Computed values

## substitutional Pt at the Ti site 4.6 Å below the Si/Ti-terminated C54-TiSi2(131) surface, axes a < b < c
rev-vdW-DF2 results
remark: this method missed its lab check on pure metals
substitution energy (Pt taken from solid Pt, Ti returned to solid Ti): 0.90 eV